Simulation summary

Compound; Symmetry; Case; Method; Result
Hg4CdSSe4; Imm2, #44; (010) surface, 4.3-Å-thick slab; r2SCAN+D4; electron affinity 4.2 eV
Sr2Zn4AlSn3; C222; In substituting for Zn (site 2 of 3), 1 in 12; PBEsol; density of states within about 0.4 eV of the Fermi level 0.246 states/eV per atom